compound & symmetry & system & method & r$_{min}$(Fe–Se), charge state q = +1 [Å] & off-center distance of the Fe dopant, charge state +1 [Å] & r$_{min}$(Fe–Se), charge state q = 0 [Å] & off-center distance of the Fe dopant, charge state 0 [Å] & r$_{min}$(Fe–Se), charge state q = -1 [Å] & off-center distance of the Fe dopant, charge state -1 [Å] \\
\hline
cristobalite-like GeSe2 & I-42d & Fe on Ge's site & DD-RSH-CAM & 2.40 & 0.16 & 2.39 & 0.05 & 2.41 & 0.01 \\